Computed values

When Pb₄GeS₂Se₃ (space group R3̄m) (-0.5% biaxial strain parallel to (112̄0)) is calculated with r2SCAN, the elastic strain energy is 0.458 meV atom⁻¹ and the average in-plane stress (tensile positive) is -0.551 GPa.